Calculated properties

* WIr₃ (space group Pm3̄m): MACE-MPA-0 (machine-learned potential) softest optical mode frequency at q = 0 (negative if unstable) 106.1 cm-1
* AlBNP (space group P3m1), +2% biaxial strain in the (0001) plane, other dimensions held: PBE softest optical mode frequency at q = 0 (negative if unstable) 182.9 cm-1
* W₂Mo₂S₅Se₃ (space group P3m1): PET-MAD-S 1.6+D3(BJ) (machine-learned potential) softest optical mode frequency at q = 0 (negative if unstable) 15.16 cm-1
* HfSiTe, freestanding sheet: PET-MAD-S 1.6 (machine-learned potential) softest optical mode frequency at q = 0 (negative if unstable) 58.63 cm-1